Computed values

compound, system, method, remark, result
bare W(110), "reaction C7H18NSi* + H2O → SiMe3(NEt2) + OH* at a full inhibitor layer of (diethylamino)trimethylsilane (bound by SiMe3(NEt2) → SiC7H18N* + ½ H2; 2.0 per nm²), 1.48 nm² cell, gas at 10 Pa", transition-state theory on rev-vdW-DF2//r2SCAN+rVV10, r2SCAN+rVV10 missed its lab check on layers' densities and losses; the loss may only thin the layer, "log10 of the net rate per site in s⁻¹ at 150 °C, ignoring competing reactions -7.7; log10 of the net rate per site in s⁻¹ at 250 °C, ignoring competing reactions -5.9; log10 of the net rate per site in s⁻¹ at 350 °C, ignoring competing reactions -4.6; log10 of the net rate per site in s⁻¹ at 450 °C, ignoring competing reactions -3.7"
OH-terminated amorphous SiO2 (4.1 OH nm⁻²), "reaction [C2F3O2]* + HfCp(NMe2)3 → NMe2* + [C2F3O2]Hf(C5H5)(NMe2)2 (HfCp(NMe2)3 = (cyclopentadienyl)tris(dimethylamido)hafnium) at a full inhibitor layer of CF3COOH (bound by CF3COOH + OH* → C2O2F3* + H2O; 3.4 per nm²), less one molecule per cell,, 1.45 nm² cell, gas at 10 Pa", transition-state theory on ωB97M-V//r2SCAN+rVV10, not checked against measurements; one patch of a glass that a learned potential made; the slab has a lower form; with estimated vibrations, "log10 of the net rate per site in s⁻¹ at 150 °C, ignoring competing reactions -10.9; log10 of the net rate per site in s⁻¹ at 250 °C, ignoring competing reactions -9.5; log10 of the net rate per site in s⁻¹ at 350 °C, ignoring competing reactions -8.6"
clean TiN(100), "reaction AlHMe2 → C2H6Al* + H* (by C-H scission, on the surface's metal atoms; AlHMe2 = hydridodimethylaluminium) at a full inhibitor layer of butanethiol (bound by BuSH → C4H9S* + ½ H2; 5.6 per nm²), less one molecule per cell,, 1.78 nm² cell, gas at 10 Pa", transition-state theory on r2SCAN+rVV10, "not checked against measurements; assumes that the H is carried off; from a constrained structure, not a true saddle; other bonds change too; the inhibitors move aside, over an unknown barrier; the reference layer relaxed to a lower form; with estimated vibrations", "log10 of the net rate per site in s⁻¹ at 150 °C, ignoring competing reactions -3.9; log10 of the net rate per site in s⁻¹ at 250 °C, ignoring competing reactions -3.6; log10 of the net rate per site in s⁻¹ at 350 °C, ignoring competing reactions -3.4"
"amorphous HfO2 at an OH density of 6.7 per nm² with adsorbed Ru(chd)(CO)2*, formed by loss of CO from Ru(chd)(CO)3", "reaction Ru(chd)(CO)2* + H2 → Ru(chd)(CO)2(H2) (which leaves the surface), 1.19 nm² cell, gas at 10 Pa", transition-state theory on HSE06-D3(BJ)//r2SCAN+rVV10, not checked against measurements; one patch of a glass that a learned potential made, "log10 of the net rate per site in s⁻¹ at 150 °C, ignoring competing reactions -2.5; log10 of the net rate per site in s⁻¹ at 250 °C, ignoring competing reactions -0.6; log10 of the net rate per site in s⁻¹ at 350 °C, ignoring competing reactions 0.3; log10 of the net rate per site in s⁻¹ at 450 °C, ignoring competing reactions 0.9"
Si(100)-(2×1) surface with one NH2 and one H per dimer and all NH2 groups aligned on one side of the row, "reaction Si-H* + HfCp(NMe2)3 → Si-Hf(C5H5)(NMe2)2* + HNMe2 (HfCp(NMe2)3 = (cyclopentadienyl)tris(dimethylamido)hafnium), 1.18 nm² cell, gas at 10 Pa", transition-state theory on ωB97M-V//r2SCAN+rVV10, r2SCAN+rVV10 missed its lab check on sticking probabilities; a lower path may exist; with estimated vibrations, "log10 of the net rate per site in s⁻¹ at 150 °C, ignoring competing reactions -7.3; log10 of the net rate per site in s⁻¹ at 250 °C, ignoring competing reactions -6.9; log10 of the net rate per site in s⁻¹ at 350 °C, ignoring competing reactions -6.6; log10 of the net rate per site in s⁻¹ at 450 °C, ignoring competing reactions -6.3"
"Cu (111), bare", "reaction [C6H5FN]* + HfCl4 → Cl* + [C6H5FN]HfCl3 at a full inhibitor layer of FC6H4NH2 (bound by FC6H4NH2 → C6H5NF* + ½ H2; 5.4 per nm²), 1.48 nm² cell, gas at 10 Pa", transition-state theory on rev-vdW-DF2//r2SCAN+rVV10, "not checked against measurements; a surface atom is drawn up, over an unknown barrier; no saddle was found; the products lie above the transition state; with estimated vibrations", "log10 of the net rate per site in s⁻¹ at 150 °C, ignoring competing reactions -15.5; log10 of the net rate per site in s⁻¹ at 250 °C, ignoring competing reactions -11.5; log10 of the net rate per site in s⁻¹ at 350 °C, ignoring competing reactions -8.7"
amorphous Si3N4 surface with 4.3 F atoms and 4.3 NH groups per nm², "reaction N-H* + RuCp2 → N-Ru(C5H5)* + CpH (RuCp2 = bis(cyclopentadienyl)ruthenium), 1.16 nm² cell, gas at 10 Pa", transition-state theory on rev-vdW-DF2//r2SCAN+rVV10, "this method missed its lab check on sticking probabilities; a higher saddle may lie on the way; its edge-sharing tetrahedra may be unusually reactive; one patch of a glass that a learned potential made; the product can fall back, so it assumes a further step that takes 1 s; the slab has a lower form", "log10 of the net rate per site in s⁻¹ at 150 °C, ignoring competing reactions -23.3; log10 of the net rate per site in s⁻¹ at 250 °C, ignoring competing reactions -18.0; log10 of the net rate per site in s⁻¹ at 350 °C, ignoring competing reactions -14.5; log10 of the net rate per site in s⁻¹ at 450 °C, ignoring competing reactions -12.2"
"Ru (0001), bare", "reaction [C3H4F3S]* + HfCl4 → Cl* + [C3H4F3S]HfCl3 at a full inhibitor layer of CF3C2H4SH (bound by CF3C2H4SH → C3H4SF3* + ½ H2; 5.7 per nm²), 1.57 nm² cell, gas at 10 Pa", transition-state theory on rev-vdW-DF2//r2SCAN+rVV10, "not checked against measurements; an inhibitor lifts off the surface, over an unknown barrier; from a constrained structure, not a true saddle; includes a rearrangement of the surface; the top may be a constrained point on the way into the layer; with estimated vibrations", "log10 of the net rate per site in s⁻¹ at 150 °C, ignoring competing reactions -28.6; log10 of the net rate per site in s⁻¹ at 250 °C, ignoring competing reactions -23.2; log10 of the net rate per site in s⁻¹ at 350 °C, ignoring competing reactions -19.5"
"Mo (110), bare", "reaction C8H20NSi* + H2 → SiMe2(nBu)(NMe2) + H* at a full inhibitor layer of butyl(dimethylamino)dimethylsilane (bound by SiMe2(nBu)(NMe2) → SiC8H20N* + ½ H2; 2.0 per nm²), 1.54 nm² cell, gas at 10 Pa", transition-state theory on rev-vdW-DF2//r2SCAN+rVV10, r2SCAN+rVV10 missed its lab check on layers' densities and losses; a barrierless path may exist; a higher saddle may lie on the way; the loss may only thin the layer, "log10 of the net rate per site in s⁻¹ at 150 °C, ignoring competing reactions -2.9; log10 of the net rate per site in s⁻¹ at 250 °C, ignoring competing reactions 0.3; log10 of the net rate per site in s⁻¹ at 350 °C, ignoring competing reactions 2.2; log10 of the net rate per site in s⁻¹ at 450 °C, ignoring competing reactions 2.6"
"Cu2O(100) model of the Cu native oxide, with 5.6 bridging OH sites per nm²", "reaction O-H* + Ru(EtCp)2 → O-Ru(EtCp)* + EtCpH (Ru(EtCp)2 = bis(ethylcyclopentadienyl)ruthenium), 1.43 nm² cell, gas at 10 Pa", transition-state theory on rev-vdW-DF2//r2SCAN+rVV10, this method missed its lab check on sticking probabilities, "log10 of the net rate per site in s⁻¹ at 150 °C, ignoring competing reactions -16.1"
"amorphous WO3 surface bearing 4.1 OH groups per square nanometer, a model of the native oxide on W metal", "reaction C6H11* + H2O → C6H12O + H* at a full inhibitor layer of 3-hexyne (bound by hexyne + H* → C6H11*; 2.7 per nm²), 1.46 nm² cell, gas at 10 Pa", transition-state theory on r2SCAN+rVV10, "this method missed its lab check on layers' densities and losses; an approximate top, which may be no true saddle; one patch of a glass that a learned potential made; the loss may only thin the layer; with estimated vibrations", "log10 of the net rate per site in s⁻¹ at 150 °C, ignoring competing reactions -20.0; log10 of the net rate per site in s⁻¹ at 250 °C, ignoring competing reactions -15.7; log10 of the net rate per site in s⁻¹ at 350 °C, ignoring competing reactions -12.8; log10 of the net rate per site in s⁻¹ at 450 °C, ignoring competing reactions -10.6"
OH-terminated amorphous Al2O3 (7.2 OH nm⁻²), "reaction C5H7O2* + H2O → Hacac + OH* at a full inhibitor layer of acetylacetone (enol) (bound by Hacac + OH* → C5H7O2* + H2O; 3.6 per nm²), 1.11 nm² cell, gas at 10 Pa", transition-state theory on HSE06-D3(BJ)//r2SCAN+rVV10, r2SCAN+rVV10 missed its lab check on layers' densities and losses; one patch of a glass that a learned potential made; the loss may only thin the layer; the slab has a lower form; the top comes before the co-reactant splits, "log10 of the net rate per site in s⁻¹ at 150 °C, ignoring competing reactions -5.8; log10 of the net rate per site in s⁻¹ at 250 °C, ignoring competing reactions -4.4; log10 of the net rate per site in s⁻¹ at 350 °C, ignoring competing reactions -3.4; log10 of the net rate per site in s⁻¹ at 450 °C, ignoring competing reactions -2.7"
"a-TiO2/O-Ru(EtCp)* with 4.1 OH nm⁻², formed via O-H* + Ru(EtCp)(NC4H4) → O-Ru(EtCp)* + pyrrole", "reaction Ru(EtCp)* + H2 → RuH* + EtCpH, 1.46 nm² cell, gas at 10 Pa", transition-state theory on optB88-vdW//r2SCAN+rVV10, "not checked against measurements; from a constrained structure, not a true saddle; one patch of a glass that a learned potential made; with estimated vibrations", "log10 of the net rate per site in s⁻¹ at 150 °C, ignoring competing reactions -14.8; log10 of the net rate per site in s⁻¹ at 250 °C, ignoring competing reactions -11.0; log10 of the net rate per site in s⁻¹ at 350 °C, ignoring competing reactions -8.5; log10 of the net rate per site in s⁻¹ at 450 °C, ignoring competing reactions -6.8"